DFT results

## Ga1 In2 N4 Sc1 (#156)
DFT (PBE) results
remark: without LO-TO splitting
top optical phonon: 646 cm-1

## Cd13 Fe1 (#12)
DFT (PBE) results
density of states within about 0.4 eV of the Fermi level: 0.379 states/eV per atom
spin polarisation near the Fermi level: -22.26 %
largest spin moment on one atom: 2.077 μB

## Ni3 Ru5 (#229)
SevenNet-l3i5 (machine-learned potential) results
remark: without LO-TO splitting
top optical phonon: 228 cm-1

## Bi3 Se2 Te1 (#164), -1.5% biaxial strain in the (0001) plane
PET-OMat-S+D3(BJ) (machine-learned potential) results
volume: 31 Å³/atom

## La2ScAlO6 (R-3), -1.6% biaxial strain in the (0001) plane
SCAN results
volume: 12 Å³/atom

## Bi2 Sn1 Te4, 2D slab
DFT (PBEsol) results
mean distance to the nearest neighbour: 3.080 Å
height between the outermost atoms: 11.17 Å
lattice constant a: 4.373 Å
mean distance from the Sn site to its 6 nearest neighbours: 3.130 Å

## Ag3 Hg1 (#221)
PET-OMAD-S (machine-learned potential) results
remark: without LO-TO splitting
top optical phonon: 154 cm-1

## ordered Mg0.75Zn0.25Se (#156)
MACE-MPA-0+D3(BJ) (machine-learned potential) results
energy of formation: -1.1 eV/atom

## I1 P1 W1 (#187), at 1 GPa
DFT (LDA) results
volume: 19 Å³/atom

## ordered FeS0.75Te0.25 (#99), +2% biaxial strain in the (001) plane
PBE+D3(BJ) results
remark: doubtful
volume: 17 Å³/atom

## Hf1 Pt1 S2 Te2, 2D slab, +3% uniaxial strain in its plane, at right angles to a shortest lattice vector
optB86b-vdW results
remark: doubtful
work function: 4.7 eV

## C1 N4 Nb4 W1 (#160)
DFT (PBEsol) results
density of states within about 0.2 eV of the Fermi level: 0.426 states/eV per atom

## Si5 Sn1 (#119)
DFT (PBEsol) results
remark: doubtful: differences from other cells or methods may come from unequal k-meshes, smearings or other settings; without LO-TO splitting
top optical phonon: 475 cm-1

## MgZn2S3 (P3m1)
DFT (PBE) results
hole mass (harmonic mean over directions): 0.542 m_e

## In2NP (P-4m2), on the lattice of In2NAs
DFT (PBEsol) results
remark: without LO-TO splitting
top optical phonon: 406 cm-1

## ordered Cd0.125Zn0.875Te (#160), +1% biaxial strain in the (0001) plane
DFT (PBE) results
mean electron mass: 0.07 m_e